Simulation summary

formula  space group  method  bulk modulus [GPa]
trigonal PbHgS2  #156  WC  54
tetragonal MgCdSi2As4  #82  PBEsol  65